Simulation summary

trigonal ordered Mg₀.₅Zn₀.₅O (space group P3m1), +1% biaxial strain in the (0001) plane
functional: PW91
hole conductivity effective mass (directional harmonic mean): 0.865 m0
E(ε) − E(0): 1.512 meV per atom
mean biaxial stress (tension positive): 1.749 GPa